DFT results

interstitial H in the near-interface region of a pseudomorphic Al$_{0.25}$Ga$_{0.75}$As/GaAs(001) heterostructure, 5.6 Å into the Al0.25Ga0.75As from interface 1, bonded to 1 As + 1 Ga at charge +1, bonded to 1 Al at charge -1; DFT (r2SCAN) (remark: one site in one model; a metastable level in HSE06; its depth differs with its charge; the same calculation in HSE06 missed its lab check); transition level above valence band of GaAs (0/-1): 0.00 eV